Simulation summary

## Cr5Nb2W2O18 in P42nm
r²SCAN+U results
current spin polarization along the optimal direction: 0.00 %
maximum altermagnetic splitting ΔE_max: 0.00 eV
average altermagnetic (AM) splitting of opposite-spin bands: 0.000 eV
energy of the lowest non-altermagnetic order relative to the lowest altermagnetic order: -1.5 meV per magnetic atom

## rhombohedral Ca2Ni7 intermetallic in R-3m, (10-11) surface
DFT-r2SCAN results
surface energy per unit area: 1.55 J/m^2

## triclinic B6Co2F3NO12 in P1
r²SCAN+U+rVV10 results
remark: the magnetic order is undecided
maximum local moment m_max: 2.64 μ_B
net magnetization: 0.29 T
ferromagnetic stabilization energy relative to the lowest competing magnetic order: 0.0 meV per magnetic atom

## orthorhombic GeS6Ti2Zn in Pmn21, NM calculation
r²SCAN+rVV10 results
D_calc: 3.41 g/cm^3
E_coh: 4.53 eV per atom